r2SCAN+U run on Cl₈Li₂SnU in P1̄ finished: μ_0M_s = 0.068 T
DFT-r2SCAN run on CeRh2Sn in Amm2 finished: interband part of Im ε(ω) at a photon energy of 3 eV = 21, interband part of Im ε(ω) at a photon energy of 5 eV = 8.9
DFT-r2SCAN run on NPdZr₂ in Cmcm finished: single-crystal elastic constant C11 = 278 GPa, single-crystal elastic constant C12 = 128 GPa, single-crystal elastic constant C13 = 120 GPa, single-crystal elastic constant C22 = 250 GPa, single-crystal elastic constant C23 = 166 GPa, single-crystal elastic constant C33 = 305 GPa
DFT-HSE06 run on CaMnO₂ in R3̄m finished: largest sphere-integrated Mn moment magnitude = 4.32 μ_B
DFT-r2SCAN run on CaAgAlF6 in P-31c finished: pressure coefficient of the band gap dE_g/dP = 7.8 meV/GPa, calculated dE_g/d ln V = -0.51 eV, calculated volume deformation potential of the minimum direct band gap = -0.51 eV, modulus of hydrostatic compression = 65.5 GPa
DFT-r2SCAN run on Ge₃Zr₅ in I4/mcm finished: maximum ρλ over the transport axes = 35.9 ×10⁻¹⁶ Ω m²
DFT-HSE06 run on FO₃V₂ in Amm2 finished: calculated band gap E_g = 1.9 eV
r2SCAN+rVV10 shifted to the HSE06 gap run on CsMnTe₂ in C2/m finished: calculated blueshift of the absorption onset from the bandgap = 0.61 eV, direct absorption onset at α = 10 μm⁻¹ = 1.00 eV, α_direct at λ = 589 nm = 13 per μm, maximum theoretical PV efficiency for a 0.5-micrometer-thick absorber (direct absorption only) = 4.9 %
DFT-r2SCAN run on La₂Rh₂Zn in C2/c finished: electric field gradient V_zz at Zn = -7.14 ×10²¹ V/m², quadrupole asymmetry parameter for zinc = 0.34, size of the Zn NMR quadrupolar coupling C_Q = 21.1 MHz, position of the highest-frequency peak in the zinc NQR spectrum = 6.18 MHz
r2SCAN+rVV10 run on TlSb3F18 in P-3 finished: single-crystal elastic constant C11 = 33.3 GPa, single-crystal elastic constant C12 = 15.4 GPa, single-crystal elastic constant C13 = 12.7 GPa, single-crystal elastic constant C33 = 45.9 GPa, single-crystal elastic constant C44 = 12.1 GPa, single-crystal elastic constant C14 = 0.1 GPa
DFT-r2SCAN run on Zr3Co2Ir in Cmmm finished: Fermi-level DOS including spin-orbit effects = 0.59 per eV per atom, spin-orbit-corrected cohesive energy E_coh = 5.95 eV per atom
r2SCAN+rVV10 run on Y2MgTe3 in R-3c finished: interband part of Im ε(ω) at a photon energy of 0.5 eV = 13, interband part of Im ε(ω) at a photon energy of 0.75 eV = 11, interband part of Im ε(ω) at a photon energy of 1 eV = 12, interband part of Im ε(ω) at a photon energy of 1.25 eV = 10, interband part of Im ε(ω) at a photon energy of 1.5 eV = 8.4, interband part of Im ε(ω) at a photon energy of 2 eV = 3.6
DFT-r2SCAN run on Al₆ScY₂ in P6/mmm finished: interband ε_2 averaged over 800–2500 nm = 23
DFT-HSE06 run on C₃₄H₃₂CoN₆O₆ in P1̄ finished: calculated minimum direct band gap = 2.24 eV
DFT-r2SCAN run on Au2Zn2Sn in I4/mmm finished: maximum ρλ over the transport axes = 19.4 ×10⁻¹⁶ Ω m²
DFT-r2SCAN run on La₅Pd in Cmmm finished: single-crystal elastic constant C11 = 52.6 GPa, single-crystal elastic constant C12 = 21.3 GPa, single-crystal elastic constant C13 = 14.9 GPa, single-crystal elastic constant C22 = 38.4 GPa, single-crystal elastic constant C23 = 21.1 GPa, single-crystal elastic constant C33 = 60.6 GPa